First-principles data

When PbMnBr2I2 [#12] is calculated with MACE-MPA-0+D3(BJ) (machine-learned potential) (remark: without LO-TO splitting), the top optical phonon is 158 cm-1. When scandium tantalate [#12] is calculated with HSE (remark: without LO-TO splitting), the top optical phonon is 887 cm-1. When TiPt5 [#65] is calculated with MACE-MPA-0 (machine-learned potential) (remark: without LO-TO splitting), the top optical phonon is 211 cm-1. We ran HSE on RuAu3 [#221] (same cell size and shape as RuPt3) (remark: without LO-TO splitting) and found that its top optical phonon is 227 cm-1. When SrTa2O6 [C2/m] (+3.6% shear strain between [100] and [010]) is calculated with r²SCAN (remark: without LO-TO splitting), the top optical phonon is 859 cm-1. We ran PET-OMat-S (machine-learned potential) on SrInP [P3m1] (remark: without LO-TO splitting) and found that its top optical phonon is 231 cm-1. When La5YAu4In2 [#107] is calculated with r²SCAN (remark: without LO-TO splitting), the top optical phonon is 142 cm-1. When Li3TaTe4 [#215] is calculated with PET-OMat-S (machine-learned potential) (remark: without LO-TO splitting), the top optical phonon is 330 cm-1.